Simulation summary

| Compound | Symmetry | Case | Method | Result |
|---|---|---|---|---|
| GaSb | I-4m2 | [110] axis strained uniaxially by -1.5% | GGA-PBEsol | average Poisson strain 0.312 % |
| CsCl-type AuCs | - | - | HSE06@PBE | calculated lowest direct bandgap 1.974 eV |